Calculated properties

Compound; System; Theory; Longest intra-adsorbate O-C bond length [Å]; d_C–H of the adsorbed species [Å]; d_O–H of the adsorbed species [Å]
HCOOH adsorbed on a Rh(111) slab already carrying 2.5 Me-amd per nm²; 1.57 nm² cell, Me-amd: N,N'-dimethylacetamidinate; rev-vdW-DF2; 1.34; 1.12; 1.01